Calculated properties

HISS + one-dimensional multiphonon theory with HSE06 coupling gives Bi on Si's site in Si2N2O in Cmc21 (net spin 0 μB at charge +1 and 1 μB at charge 0) (remark: such values missed their lab check badly, and real capture can be far faster) a σp(T = 300 K) for direct multiphonon capture of a hole at a defect of charge 0 of 2.2e-18 cm².